Calculated properties

DD-RSH-CAM predicts that Sc on Mg's site in MgZn7Se8 (space group F-43m) (an ordered alloy) (remark: this method missed its lab check on levels) has a zero phonon line (hole capture at charge 0) of 3.03 eV, a relaxation energy (hole capture at charge 0) of 0.30 eV, a mean phonon energy (hole capture at charge 0) of 26 meV, a lower bound on the Huang Rhys factor (hole capture at charge 0) of 11.3, a classical barrier to nonradiative capture (hole capture at charge 0) of 6.28 eV and an emission peak if radiative (hole capture at charge 0) of 2.73 eV.
DD-RSH-CAM gives substitutional Rh on the Mg site (Rh_Mg) in rutile MgF2 a zero phonon line (hole capture at charge 0) of 7.47 eV, a relaxation energy (hole capture at charge 0) of 2.62 eV, a mean phonon energy (hole capture at charge 0) of 55 meV, a lower bound on the Huang Rhys factor (hole capture at charge 0) of 47.2, a classical barrier to nonradiative capture (hole capture at charge 0) of 2.24 eV and an emission peak if radiative (hole capture at charge 0) of 4.85 eV.
HSE06 gives substitutional Ni on the Ga site (Ni_Ga) in luzonite-type Ga3AlAs4 (alloy with ordered site occupancies) (remark: a charge may not be stable; this method missed its lab check on levels) a zero phonon line (hole capture at charge -2) of 1.45 eV, a relaxation energy (hole capture at charge -2) of 0.17 eV, a mean phonon energy (hole capture at charge -2) of 21 meV, a lower bound on the Huang Rhys factor (hole capture at charge -2) of 8.1, a classical barrier to nonradiative capture (hole capture at charge -2) of 2.37 eV and an emission peak if radiative (hole capture at charge -2) of 1.27 eV.
DD-RSH-CAM gives an interstitial Ti atom (Ti_i) in cubic indium aluminum phosphide (InAl3P4) (space group P-43m, cubic) (alloy with ordered site occupancies) (remark: a lower state may be missing; this method missed its lab check on levels) a zero phonon line (electron capture at charge +2) of 1.35 eV, a relaxation energy (electron capture at charge +2) of 0.16 eV, a mean phonon energy (electron capture at charge +2) of 41 meV, a lower bound on the Huang Rhys factor (electron capture at charge +2) of 4.0, a classical barrier to nonradiative capture (electron capture at charge +2) of 2.16 eV and an emission peak if radiative (electron capture at charge +2) of 1.19 eV.
r2SCAN with HSE06 band edges + a polaron self-interaction correction gives substitutional Mg on the Si site (Mg_Si) in hafnon (HfSiO4) a zero phonon line (electron capture at charge -1) of 5.35 eV, a relaxation energy (electron capture at charge -1) of 1.35 eV, a mean phonon energy (electron capture at charge -1) of 56 meV, a lower bound on the Huang Rhys factor (electron capture at charge -1) of 24.1, a classical barrier to nonradiative capture (electron capture at charge -1) of 2.95 eV and an emission width at 300 K (electron capture at charge -1) of 0.73 eV.
HSE06 gives interstitial N in HfZrO4 (space group P21) (an ordered alloy) (remark: a lower state may be missing; this method missed its lab check on levels) a zero phonon line (electron capture at charge 0) of 3.05 eV, a relaxation energy (electron capture at charge 0) of 1.64 eV, an emission peak if radiative (electron capture at charge 0) of 1.41 eV and an emission width at 300 K (electron capture at charge 0) of 0.82 eV.
r2SCAN with HSE06 band edges gives substitutional Sn on the As site (Sn_As) in cubic Al8SbAs7 (space group F-43m, cubic) (ordered alloy, 24g, Al×4 at 2.47 Å on average) (remark: this method missed its lab check on levels) a zero phonon line (hole capture at charge -1) of 0.85 eV, a relaxation energy (hole capture at charge -1) of 0.18 eV and a classical barrier to nonradiative capture (hole capture at charge -1) of 0.65 eV.
DD-RSH-CAM gives an interstitial Pd atom (Pd_i) in cubic AlP (remark: a lower state may be missing; a charge may not be stable; this method missed its lab check on levels) a zero phonon line (electron capture at charge +1) of 2.20 eV, a relaxation energy (electron capture at charge +1) of 0.22 eV, a mean phonon energy (electron capture at charge +1) of 44 meV, a lower bound on the Huang Rhys factor (electron capture at charge +1) of 4.9, a classical barrier to nonradiative capture (electron capture at charge +1) of 4.56 eV and an emission peak if radiative (electron capture at charge +1) of 1.99 eV.
r2SCAN+rVV10 with HSE06 band edges gives substitutional Co on the Zn site (Co_Zn) in tetragonal magnesium zinc selenide (MgZnSe2) (space group P-4m2, tetragonal) (alloy with ordered site occupancies) (remark: this method missed its lab check on levels) a zero phonon line (hole capture at charge -1) of 2.67 eV, a relaxation energy (hole capture at charge -1) of 0.24 eV, a mean phonon energy (hole capture at charge -1) of 30 meV, a lower bound on the Huang Rhys factor (hole capture at charge -1) of 8.2, a classical barrier to nonradiative capture (hole capture at charge -1) of 6.03 eV and an emission width at 300 K (hole capture at charge -1) of 0.28 eV.
HSE06 gives substitutional Pt on the Mo site (Pt_Mo) in hexagonal MoTe2 (remark: a charge may not be stable) a zero phonon line (hole capture at charge -1) of 0.82 eV, a relaxation energy (hole capture at charge -1) of 0.18 eV, a mean phonon energy (hole capture at charge -1) of 12 meV, a lower bound on the Huang Rhys factor (hole capture at charge -1) of 15.1, a classical barrier to nonradiative capture (hole capture at charge -1) of 0.55 eV and an emission peak if radiative (hole capture at charge -1) of 0.63 eV.
r2SCAN with HSE06 band edges gives an interstitial B atom (B_i) in cubic magnesium zinc selenide (MgZn3Se4) (space group P-43m, cubic) (alloy with ordered site occupancies) (remark: a lower state may be missing; an unsure finite-size correction) a zero phonon line (electron capture at charge +3) of 1.44 eV, a relaxation energy (electron capture at charge +3) of 0.50 eV and an emission width at 300 K (electron capture at charge +3) of 0.38 eV.
DD-RSH-CAM gives Fe on C's site in Si2CN4 (space group Aea2) (remark: this method missed its lab check on levels) a zero phonon line (electron capture at charge 0) of 3.76 eV, a relaxation energy (electron capture at charge 0) of 0.91 eV, a mean phonon energy (electron capture at charge 0) of 89 meV, a lower bound on the Huang Rhys factor (electron capture at charge 0) of 10.1, a classical barrier to nonradiative capture (electron capture at charge 0) of 2.24 eV and an emission peak if radiative (electron capture at charge 0) of 2.85 eV.
DD-RSH-CAM gives an interstitial C atom (C_i) in zinc-blende ZnS (remark: a lower state may be missing; this method missed its lab check on levels) a zero phonon line (electron capture at charge +1) of 2.26 eV, a relaxation energy (electron capture at charge +1) of 0.66 eV, a mean phonon energy (electron capture at charge +1) of 63 meV, a lower bound on the Huang Rhys factor (electron capture at charge +1) of 10.5, a classical barrier to nonradiative capture (electron capture at charge +1) of 0.97 eV and an emission peak if radiative (electron capture at charge +1) of 1.60 eV.
r2SCAN with HSE06 band edges predicts that substitutional C on the In site (C_In) in cubic indium aluminum arsenide (InAl3As4) (space group P-43m, cubic) (alloy with ordered site occupancies) (remark: this method missed its lab check on levels) has a zero phonon line (hole capture at charge 0) of 1.30 eV, a relaxation energy (hole capture at charge 0) of 0.16 eV, a mean phonon energy (hole capture at charge 0) of 31 meV, a lower bound on the Huang Rhys factor (hole capture at charge 0) of 5.1, a classical barrier to nonradiative capture (hole capture at charge 0) of 2.04 eV and an emission width at 300 K (hole capture at charge 0) of 0.23 eV.
DD-RSH-CAM predicts that Rh on Al's site in Al4Sb3As (space group P-43m) (an ordered alloy) (remark: a lower state may be missing) has a zero phonon line (electron capture at charge +1) of 1.14 eV, a relaxation energy (electron capture at charge +1) of 0.13 eV, a mean phonon energy (electron capture at charge +1) of 25 meV, a lower bound on the Huang Rhys factor (electron capture at charge +1) of 5.3, a classical barrier to nonradiative capture (electron capture at charge +1) of 1.97 eV and an emission peak if radiative (electron capture at charge +1) of 1.01 eV.
r2SCAN with HSE06 band edges predicts that Nb on Al's site in Ga7AlAs8 (space group F-43m) (an ordered alloy) has a zero phonon line (electron capture at charge +1) of 1.13 eV, a relaxation energy (electron capture at charge +1) of 0.10 eV and an emission width at 300 K (electron capture at charge +1) of 0.17 eV.
r2SCAN with HSE06 band edges + a polaron self-interaction correction predicts that K on Dy's site in Dy2O3 (space group Ia-3) (on the 8a site with 6 O neighbours at a mean 2.28 Å) has a zero phonon line (electron capture at charge -1) of 3.99 eV, a relaxation energy (electron capture at charge -1) of 1.04 eV, a mean phonon energy (electron capture at charge -1) of 45 meV, a lower bound on the Huang Rhys factor (electron capture at charge -1) of 22.9, a classical barrier to nonradiative capture (electron capture at charge -1) of 2.10 eV and an emission width at 300 K (electron capture at charge -1) of 0.61 eV.
HSE06 predicts that substitutional P on the Al site (P_Al) in tetragonal gallium aluminum antimonide (GaAlSb2) (space group P-4m2, tetragonal) (alloy with ordered site occupancies) has a zero phonon line (hole capture at charge 0) of 0.70 eV, a relaxation energy (hole capture at charge 0) of 0.09 eV, an emission peak if radiative (hole capture at charge 0) of 0.61 eV and an emission width at 300 K (hole capture at charge 0) of 0.16 eV.
HSE06 predicts that substitutional Pt on the Ga site (Pt_Ga) in cubic gallium aluminum phosphide (Ga3AlP4) (space group P-43m, cubic) (alloy with ordered site occupancies) has a zero phonon line (electron capture at charge 0) of 1.15 eV, a relaxation energy (electron capture at charge 0) of 0.21 eV, a mean phonon energy (electron capture at charge 0) of 33 meV, a lower bound on the Huang Rhys factor (electron capture at charge 0) of 6.3, a classical barrier to nonradiative capture (electron capture at charge 0) of 1.04 eV and an emission peak if radiative (electron capture at charge 0) of 0.94 eV.
r2SCAN with HSE06 band edges predicts that Li on Hf's site in HfO2 (space group P42/nmc) (remark: not converged with the cell's size) has a zero phonon line (electron capture at charge +2) of 5.61 eV, a relaxation energy (electron capture at charge +2) of 2.51 eV and an emission width at 300 K (electron capture at charge +2) of 1.01 eV.
DD-RSH-CAM gives substitutional vanadium on the Sb site in orthorhombic Sb2S3 (4c site, 5-fold coordinated by sulfur, average site–S distance 2.70 Å) (remark: this method missed its lab check on levels) a zero phonon line (electron capture at charge 0) of 1.08 eV, a relaxation energy (electron capture at charge 0) of 0.44 eV, a mean phonon energy (electron capture at charge 0) of 30 meV, a lower bound on the Huang Rhys factor (electron capture at charge 0) of 14.9, a classical barrier to nonradiative capture (electron capture at charge 0) of 0.23 eV and an emission peak if radiative (electron capture at charge 0) of 0.64 eV.
DD-RSH-CAM predicts that substitutional vanadium on the Cd site in cubic magnesium cadmium telluride (Mg3CdTe4) (space group P-43m, cubic) (alloy with ordered site occupancies) (remark: this method missed its lab check on levels) has a zero phonon line (electron capture at charge +1) of 2.60 eV, a relaxation energy (electron capture at charge +1) of 0.40 eV, a mean phonon energy (electron capture at charge +1) of 24 meV, a lower bound on the Huang Rhys factor (electron capture at charge +1) of 16.8, a classical barrier to nonradiative capture (electron capture at charge +1) of 3.02 eV and an emission peak if radiative (electron capture at charge +1) of 2.20 eV.
DD-RSH-CAM predicts that substitutional Ag on the Ge site (Ag_Ge) in tetragonal GeSi3 (space group P-4m2, tetragonal) (alloy with ordered site occupancies) (remark: this method missed its lab check on levels) has a zero phonon line (electron capture at charge +1) of 0.57 eV, a relaxation energy (electron capture at charge +1) of 0.11 eV, a mean phonon energy (electron capture at charge +1) of 29 meV, a lower bound on the Huang Rhys factor (electron capture at charge +1) of 3.7, a classical barrier to nonradiative capture (electron capture at charge +1) of 0.49 eV and an emission peak if radiative (electron capture at charge +1) of 0.46 eV.
HSE06 predicts that Pb on Cd's site in zinc-blende CdTe (space group F-43m) has a zero phonon line (electron capture at charge +1) of 1.07 eV, a relaxation energy (electron capture at charge +1) of 0.27 eV, a mean phonon energy (electron capture at charge +1) of 16 meV, a lower bound on the Huang Rhys factor (electron capture at charge +1) of 17.3, a classical barrier to nonradiative capture (electron capture at charge +1) of 0.58 eV and an emission peak if radiative (electron capture at charge +1) of 0.79 eV.